According to r²SCAN+rVV10, a 5-layer stack of WS2 in AbA BcB CaC AbA BaB stacking (sites lettered from the bottom, anions in capitals) (remark: not checked against measurements) has a difference in mean electrostatic potential at the atomic sites (layer 2 minus layer 1, counted from the bottom) of -46.6 mV, a net electron transfer from layer 1 to the overlying layer 2 of 1.65 ×10¹² cm⁻², a difference in mean electrostatic potential at the atomic sites (layer 3 minus layer 2, counted from the bottom) of -55.0 mV, a net electron transfer from layer 2 to the overlying layer 3 of 1.70 ×10¹² cm⁻², a difference in mean electrostatic potential at the atomic sites (layer 4 minus layer 3, counted from the bottom) of -55.8 mV and a net electron transfer from layer 3 to the overlying layer 4 of 1.70 ×10¹² cm⁻². According to rev-vdW-DF2, a 5-layer stack of BN in Ab Bc Ca Ac Ba stacking (sites lettered from the bottom, anions in capitals) (remark: not checked against measurements) has a difference in mean electrostatic potential at the atomic sites (layer 2 minus layer 1, counted from the bottom) of 162.8 mV, a difference in mean electrostatic potential at the atomic sites (layer 3 minus layer 2, counted from the bottom) of 141.0 mV, a difference in mean electrostatic potential at the atomic sites (layer 4 minus layer 3, counted from the bottom) of -1.5 mV and a difference in mean electrostatic potential at the atomic sites (layer 5 minus layer 4, counted from the bottom) of -160.8 mV. According to r²SCAN+rVV10, a 5-layer stack of MoS2 in AbA CaC AcA BaB AbA stacking (sites lettered from the bottom, anions in capitals) (remark: not checked against measurements) has a difference in mean electrostatic potential at the atomic sites (layer 2 minus layer 1, counted from the bottom) of 61.8 mV, a net electron transfer from layer 1 to the overlying layer 2 of -1.79 ×10¹² cm⁻², a difference in mean electrostatic potential at the atomic sites (layer 3 minus layer 2, counted from the bottom) of 1.2 mV, a net electron transfer from layer 2 to the overlying layer 3 of 0.05 ×10¹² cm⁻², a difference in mean electrostatic potential at the atomic sites (layer 4 minus layer 3, counted from the bottom) of 55.6 mV and a net electron transfer from layer 3 to the overlying layer 4 of -1.77 ×10¹² cm⁻². According to rev-vdW-DF2, a 4-layer WSe2 nanosheet with AbA–BcB–AbA–BcB interlayer registry (sites lettered from the bottom, anions in capitals) (remark: not checked against measurements) has a difference in mean electrostatic potential at the atomic sites (layer 2 minus layer 1, counted from the bottom) of -41.0 mV, a difference in mean electrostatic potential at the atomic sites (layer 3 minus layer 2, counted from the bottom) of 50.3 mV and a difference in mean electrostatic potential at the atomic sites (layer 4 minus layer 3, counted from the bottom) of -60.9 mV.